Formula & Symmetry & Theory & Calculated band gap [eV] \\
\hline
CsInSnCl6 (cesium indium tin chloride) & No. 4 & HSEsol & 4.44 \\
Fr2NaLuCl6 (francium sodium lutetium chloride) & No. 225 & HSE06 & 6.73 \\